DFT results

DFT (PBEsol) gives YMnSi [P4/nmm] a ΔEf of -0.6 eV/atom.

TASK predicts that Rb2NaRhI5Br [Cm] (remark: doubtful) has an orientationally averaged effective hole mass (harmonic average) of 4.038 m0.

r2SCAN+SOC predicts that In4NAs3 [P3m1] (at 6 GPa) has an electronic density of states near the Fermi level (within about 0.2 eV) of 0.064 states/eV per atom.

r2SCAN meta-GGA predicts that AgIn2NiBiSb [C2] has a ΔEf of 0.1 eV/atom.

HISS gives TiNbVBi [I4/mmm] (+1% biaxial strain in the (100) plane) a computed band-gap energy of 0.0 eV.

r2SCAN meta-GGA gives wurtzite-derived Zn3MoN4 (-1% biaxial strain in the (001) plane) an E(ε) − E(0) of 2.231 meV per atom and a mean in-plane stress σ∥ (positive = tensile) of -2.985 GPa.

HSE06 hybrid DFT predicts that Rh2CuAl [P4/mmm] has a compression modulus of 209 GPa.

HSE06 hybrid DFT predicts that GaAlAs2 [R3m] has a mean atomic volume of 23 A^3/atom.